First-principles data

Hf₂Mn₃Ga (R-3m, No. 166) / HISS / B0: 161 GPa
HfMoSe₃Te (P3m1, No. 156) / r2SCAN+rVV10 / E_form: -0.90 eV atom⁻¹
VMoPtNi (Pmmm, No. 47) / PET-OMat-S (machine-learned potential) / atomic volume: 13.7 Å³ per atom
Ga2Al3N5 (R3m) / GGA-PBEsol / static εr: 9.1
Hf₃PbO₈ (Immm, No. 71) / HSE / theoretical energy gap: 2.95 eV
Rb₅NaO₂Te (P4/mmm, No. 123) / GGA-PBEsol / lowest Γ-point phonon frequency excluding acoustic modes (imaginary reported as negative): 45.21 cm⁻¹
In₄GaP₄Bi (Imm2, No. 44) / HSE / density of states within about 0.2 eV of the Fermi energy: 0.042 states/eV per atom
TiMoS₃Se (P3m1, No. 156), +2.25% strain along [11-20], no Poisson relaxation / GFN1-xTB (tight binding) (remark: doubtful: it relaxed to a cell whose proportions differ from the given one's by over 8%) / density of states within about 0.2 eV of the Fermi energy: 0.693 states/eV per atom / E_strained − E_unstrained: 3.662 meV atom⁻¹ / uniaxial stress (tension positive): 2.783 GPa
VRu3 (Pm-3m) / PBEsol+DMFT / highest long-lived on-site d-electron moment in the paramagnetic (PM) phase: 0.142 Bohr magnetons / largest equal-time local magnetic moment of any d shell: 1.834 Bohr magnetons / ratio of the quasiparticle effective mass to the band mass: 1.226
Cu₂HgSiSTe₂Se (Cm, No. 8) / SOGGA / atomic volume: 23.5 Å³ per atom
Sr₂ScNbO₆ (Fm-3m, No. 225) / GGA-PBEsol (remark: without LO-TO splitting) / maximum zone-center phonon frequency (no LO-TO splitting): 852 cm⁻¹
RbLiHgF₆ (P312, No. 149) / LDA / lowest Γ-point phonon frequency excluding acoustic modes (imaginary reported as negative): 61.36 cm⁻¹
Y₃ScPt₄ (P4/mmm, No. 123) / PET-OMat-S (machine-learned potential) / lowest Γ-point phonon frequency excluding acoustic modes (imaginary reported as negative): 39.75 cm⁻¹
Ta₂Nb₂Co (I4/mmm, No. 139) / HSE / atomic volume: 16.3 Å³ per atom
Ag₂Sn (Cmcm, No. 63) / GGA-PBEsol (remark: doubtful: it relaxed to a cell whose proportions differ from the given one's by over 8%) / intrinsic resistivity at 300 K: 17.9 micro-ohm cm
InTlS₂ (I4/mcm, No. 140) / HSE / density of states within about 0.2 eV of the Fermi energy: 0.120 states/eV per atom